First-principles data

Crystal, Symmetry, Case, Theory, Result
manganese gallium germanide (Mn4GaGe3), No. 146, -, PBEsol+DMFT, largest screened d-shell local moment in the paramagnetic phase 1.447 μB; largest instantaneous d-shell magnetic moment 2.380 μB; QP mass enhancement 3.113
intermetallic VRe, No. 74, at the lattice parameters of VCr, DFT-PBEsol, shear sound speed (polycrystalline) 3.604 km/s; Debye temperature from elastic constants 525.4 K